Simulation summary

r²SCAN run on rhombohedral LaY3B4O12 (R32) (remark: has imaginary modes; without LO-TO splitting) finished: highest zone-center phonon frequency = 1276 cm-1